Simulation summary

BaCa2Mg (Fm-3m) by HSE06 => formation energy 0.03 eV/atom
BaSr2Sc4O9 (R-3m, no. 166) by PBEsol => hole mass (harmonic mean over directions) 1.256 m_e, shear modulus (Hill average) 57.47 GPa, Young's modulus (Hill average) 150.0 GPa, elastic constant C11 232.9 GPa, elastic constant C12 81.33 GPa, elastic constant C13 59.07 GPa
YCo2Ag (P4/mmm, no. 123) by PBEsol => longitudinal speed of sound in a polycrystal 4.817 km/s, transverse speed of sound in a polycrystal 2.543 km/s, elastic Debye temperature 341.1 K
AlBN2 (P-4m2, no. 115), at 6 GPa by r2SCAN => lattice constant a 2.777 Å, lattice constant c 8.151 Å, density 3.477 g/cm³, mean distance to the nearest neighbour 1.701 Å, shortest distance from Al to its first shell of neighbours 1.817 Å, longest distance from Al to its first shell of neighbours 1.824 Å
Ta4Ni7Ir (C2/m) by MACE-MPA-0 (machine-learned potential) => bulk modulus 222 GPa
Ag3PS4 (P-43m, no. 215) by r2SCAN => density 4.598 g/cm³, mean distance to the nearest neighbour 2.250 Å, lattice constant a 5.587 Å, mean distance from the Ag site to its 4 nearest neighbours 2.559 Å
TiIrGe (P-6m2, no. 187) by PET-OMat-S (machine-learned potential) => volume 15.3 Å³/atom
BaLaTe2 (C2/m, no. 12) by r2SCAN+SOC => density of states within about 0.4 eV of the Fermi level 0.546 states/eV per atom
Rb2MgGeO4 (I-4, no. 82) by LDA => shear modulus (Hill average) 27.07 GPa, Young's modulus (Hill average) 71.66 GPa, elastic constant C11 144.5 GPa, elastic constant C12 38.75 GPa, elastic constant C13 54.21 GPa, elastic constant C33 65.80 GPa
Sn3HgPb2S6 (P-31m) by LDA => density of states within about 0.4 eV of the Fermi level 0.201 states/eV per atom, highest zone-centre vibration of the computed cell 227.7 cm⁻¹
HfFeIrGa (F-43m, no. 216) by PBEsol => density of states within about 0.2 eV of the Fermi level 0.147 states/eV per atom, shear modulus (Hill average) 101.4 GPa, Young's modulus (Hill average) 263.7 GPa, elastic constant C11 339.1 GPa, elastic constant C12 161.2 GPa, elastic constant C44 110.6 GPa
NiLi7 (Fm-3m) by SCAN => density of states within about 0.2 eV of the Fermi level 0.412 states/eV per atom
ordered NbSe0.75S0.25 (P-6m2, no. 187), at 15 GPa by HSE12s+SOC (remark: doubtful: the average over energy may be far from the value at the Fermi level itself, and can even change the other way) => density of states within about 0.2 eV of the Fermi level 0.406 states/eV per atom
Ca2IrCuC (P4/mmm, no. 123) by PBEsol => elastic constant C33 449.9 GPa, elastic constant C44 23.02 GPa, Poisson's ratio (Hill average) 0.272, longitudinal speed of sound in a polycrystal 4.859 km/s, transverse speed of sound in a polycrystal 2.719 km/s, elastic Debye temperature 337.2 K
HfSeTe (P3m1), +3% biaxial strain in the (0001) plane, other dimensions held by rVV10 => energy relative to the unstrained cell 15.41 meV/atom, mean in-plane stress, positive in tension 2.839 GPa
InAsO4 (I-4, no. 82) by PBEsol => computed band gap 2.82 eV
ordered In0.25Ga0.75As (R3m, no. 160) by HISS => computed band gap 1.10 eV; vs measured: In0.25Ga0.75As (alloy, F-43m): band gap = 1.18 eV (film, strained on GaAs, optical measurement)
Ba2MgS3 (P-3m1) by PBEsol => static dielectric constant 17.0
Hf2Ir (I4/mcm, no. 140) by PBEsol => lowest optical phonon at the zone centre (negative if imaginary) 76.98 cm⁻¹
Cd7Se3Te4 (R3m, no. 160), on the lattice of Hg7Se3Te4 by PET-MAD-S 1.6 (machine-learned potential) (remark: without LO-TO splitting) => highest zone-center phonon frequency 183 cm-1
Ti3Nb2Au (P4/mmm) by HSE06 => density of states within about 0.2 eV of the Fermi level 1.075 states/eV per atom
ordered Sc0.5In0.5N (Pmma, no. 51) by PBEsol => transverse speed of sound in a polycrystal 3.238 km/s, elastic Debye temperature 449.6 K
La4CuAu2Ge (Pmm2, no. 25) by optB88-vdW (remark: doubtful: it includes the strain energy of another functional's geometry) => formation energy -0.63 eV/atom
VFe5 (P2/m, no. 10) by MS-PBEl (remark: doubtful) => density of states within about 0.4 eV of the Fermi level 0.594 states/eV per atom, spin polarisation near the Fermi level 11.95 %, largest spin moment on one atom 2.403 μB